First-principles data

compound; space group; functional; bulk elastic modulus [GPa]
Ca3Co2V3O12; C2/c, No. 15; r2SCAN+U; 119
CaMg2N2; P-3m1, No. 164; r2SCAN+rVV10; 113
Y2IrGe2; C2/m; r2SCAN; 106
Rh3Te8; R-3, No. 148; r2SCAN; 66
La5Te4I; I4/m, No. 87; r2SCAN+rVV10; 57
PdGa15Ge4Sb8Te4; Cm, No. 8; r2SCAN+rVV10; 56
Ba3RhZn3; C2/m, No. 12; r2SCAN; 25
Nowotny–Juza LiZnP; -; r2SCAN; 70
Y5MgAl3; P6_3/mcm, No. 193; r2SCAN; 56
NaSn2Se3; Immm, No. 71; r2SCAN+rVV10; 50
Ru3AuAl4; P4/mmm; r2SCAN; 196
Sr2Fe2O5; Fmmm; r2SCAN; 121
Mn2AlCr3S8; R-3m, No. 166; r2SCAN; 89
V2Al; Fmmm, No. 69; r2SCAN; 120
La3Si2O7Cl3; P2_1, No. 4; r2SCAN; 85
ZrTe3; P21/m; r2SCAN+rVV10; 34